DFT results

- reaction Ni(tmeda)Cl2* + SiH3* → Ni(tmeda)Cl* + SiH3Cl* on Si-terminated NiSi2(111), tmeda: tetramethylethylenediamine: optB88-vdW//rev-vdW-DF2 (remark: the same calculation in rev-vdW-DF2 missed its lab check; the path may rise further; only an estimate, as no saddle converged; further bonds break past the saddle) barrier height from the separately adsorbed reactants 0.96 eV
- surface reaction BI* + H* → HI* + B* on the Mo(321) surface: optB88-vdW//rev-vdW-DF2 (remark: the same calculation in rev-vdW-DF2 missed its lab check; only an estimate, as no saddle converged; the top lies below the separated reactants or products) barrier height from the separately adsorbed reactants 0.51 eV
- elementary step acac* + CH₃OH* -> Hacac* + CH₃O* on the Ni(111) surface, Hacac: acetylacetone (enol), acac: acetylacetonate: rev-vdW-DF2 (remark: this method missed its lab check) barrier height from the separately adsorbed reactants 0.16 eV
- surface reaction Nb(CH₃O)₅* + H* → Nb(CH₃O)₄* + CH₃OH* on the Si-terminated NbSi₂(10-12) surface: RPBE//rev-vdW-DF2 (remark: the barrier may be far too high, as the path may not begin at the reactant's lowest pose) barrier height from the separately adsorbed reactants 1.34 eV